LAK on r2SCAN geometries run on amorphous InGaZnO4 with a low mass density of 5.24 g cm⁻³, O atom (bonded to 2 In and 1 Zn at 1.95 to 2.07 Å), non-defective cell, melt-quench realization 6 (remark: such values missed their lab check; a learned potential made the glass) finished: oxygen-17 quadrupolar coupling C_Q = 3.91 MHz